Computed values

crystal, case, theory, remark, result
hydrogenated a-SiCN containing 39 atom % H (Si36N22C28H54 supercell), "reaction Si-H + HBr → Si-Br + H2 of one molecule with one Si-H bond, at one 1.5 Å bond picked as typical, with the attacked Si bonded to 1 H, 1 N and 2 C, and the leaving H to 1 Si", rev-vdW-DF2 on r2SCAN+rVV10 geometries, not checked against measurements; the glass is a bond-switching model, ΔE(free molecule + empty glass → pre-reaction complex) -0.52 eV
reaction Ti(CH3)(Cp)* → Ti(CH3)* + (Cp)* on Si-terminated TiSi(210) (axes b < c < a), -, r2SCAN+rVV10//rev-vdW-DF2, this method puts whole depositions too far uphill, reaction energy for separately adsorbed reactants and products 1.58 eV
clean Ru(0001), "reaction [C2H5S]* + HfCl4 → Cl* + [C2H5S]HfCl3 at a full inhibitor layer of ethanethiol (bound by EtSH → C2H5S* + ½ H2; 6.3 per nm²), 1.57 nm² cell, gas at 10 Pa", transition-state theory on rev-vdW-DF2//r2SCAN+rVV10, "not checked against measurements; from a constrained structure, not a true saddle; with estimated vibrations", Arrhenius activation energy for reaction from the adsorbed state (250 °C) 1.82 eV; decadic logarithm of the rate coefficient in s⁻¹ for reaction out of the adsorbed state at 250 °C -5.5; log10 of the reaction probability per surface collision at 250 °C -20.5
wurtzite AlN doped with 41.7% Sc on the cation sites, "(0001) film at +2% biaxial strain, one quasi-random Al28Sc20N48 cell, lowest unconstrained path found for polarization reversal in 48 formula units", HSE06 on r2SCAN+rVV10 geometries, not checked against measurements, "transition-state energy for polarization switching, relative to the initial polar state 32.5 meV per formula unit"
7-atomic-layer Ta-terminated rock-salt TaN(111) interlayer between two C11b-type MoSi2(110) slabs, "listed from the bottom up, matched at 3:7:3 surface cells, strained by up to 3.3%, each crystal's close-packed rows turned from the last one's by 19° then 19°", GGA-PBEsol, the same calculation in r2SCAN missed its lab check; an idealized interface; a lower structure may exist, work of adhesion between the TaN and the upper MoSi2 4.97 J/m²
melt-quenched amorphous InGaZnO4 (quench rate 270 K/ps), "O atom (bonded to 1 In, 1 Ga and 2 Zn; 3.68 Å from the defect) at interstitial H (charge -1; as a hydroxyl; nearest metals Ga at 2.4 Å, In at 2.5 Å, Zn at 2.6 Å, In at 2.7 Å and Zn at 2.7 Å)", HSE06 on r2SCAN geometries, "such values missed their lab check; a learned potential made the glass; it may ionize in a larger cell; metals trap two of the electrons, and in HSE06 such forms are almost never as stable as charge +1; includes a lasting rearrangement of the glass", oxygen-17 quadrupolar coupling C_Q 2.17 MHz
a-Si3N4 with 4.3 NH2/nm² and 4.3 NH/nm², "reaction NH2* + phenol → OPh* + NH3, 1.16 nm² cell", r2SCAN+rVV10, its edge-sharing tetrahedra may be unusually reactive; one patch of a glass that a learned potential made; the slab has a lower form, "d_Si-O (new bond, product state) 1.66 Å"
amorphous SiO2 with 4.1 OH/nm², "bis(ethylcyclopentadienyl)ruthenium adsorbed on a full inhibitor layer of hexamethyldisilazane (bound by SiMe3(NHSiMe3) + H* → SiC3H9* + SiC3H11N; 2.8 per nm²), less one molecule per cell,, 1.45 nm² cell", r2SCAN+rVV10, one patch of a glass that a learned potential made; the slab has a lower form, d_min(H_molecule–O_surface) 2.32 Å; z-position of the precursor Ru relative to the top heavy atom of the undisturbed layer 1.0 Å; net QTAIM (Bader) charge of the adsorbed species 0.01 e